I6MgSr2 [C2/m, #12] by DSH -> calculated electronic band gap 5.31 eV
FeSi-type AlPd by OFR2 -> formation enthalpy -0.90 eV per atom [measured: AlPd (phase not stated): formation enthalpy -180 kJ/mol]